First-principles data

[PET-MAD-S 1.6+D3(BJ) (machine-learned potential)] CaMgPb2P4 [I-4]: V/N = 28.3 Å³/atom
[rev-vdW-DF2] HfS2I2 [P-1]: V/N = 30.0 Å³/atom
[PBEsol] MgPd5Ga2 [I4/mmm]: V/N = 14.6 Å³/atom
[r2SCAN] CrRuP [Pnma], at 7.5 GPa: V/N = 12.9 Å³/atom
[LDA] Sc2TaFe [Imm2]: V/N = 17.0 Å³/atom
[r2SCAN] K2Cu2TiSe4 [C222]: V/N = 24.5 Å³/atom
[PBEsol] Ag2CuAl5 [Cmmm], -0.75% equibiaxial strain in (010): V/N = 15.4 Å³/atom
[HSE06] Na2ZnCdAs2 [P-4m2]: V/N = 22.2 Å³/atom